- Pb3Ga2O6 [I4/mmm, tetragonal]: r2SCAN (remark: without LO-TO splitting) top optical phonon 583 cm⁻¹
- CaZnSn [C2/m]: r²SCAN+SOC calculated band gap 0.00 eV
- Al2NP [P3m1], -0.5% biaxial strain in the (0001) plane: BLYP energy relative to the unstrained cell 0.523 meV/atom, mean in-plane stress, positive in tension -1.011 GPa
- MnSeF [P3m1, trigonal], shear strain of +1.5% between the [11-20] and [1-100] directions: MS-PBEl density of states within about 0.2 eV of the Fermi level 0.323 states/eV per atom, mean Fermi velocity 3.195 10⁵ m/s, spin polarisation near the Fermi level 100 %, largest spin moment on one atom 4.112 μB